Computed values

Task: estimate the PBE0-D3(BJ) result for the gas-phase reaction BH2F → BHF + H.
Answer: B-H bond length to the leaving ligand in the reactant 1.197 Å, total Wiberg-Mayer bond order to the leaving ligand 0.97, reciprocal of the compliance constant of the bond that breaks 375 N/m, Bader charge of the leaving ligand in the reactant -0.63 e and electronic dissociation energy to frozen fragments 444 kJ/mol